Computed values

| Formula | Space group | System | Theory | Volume [Å3/atom] |
|---|---|---|---|---|
| Ge2HfSi2Ti | C2 | biaxially strained by +2.4% in the (001) plane | MACE-MPA-0 (machine-learned potential) | 16.6 |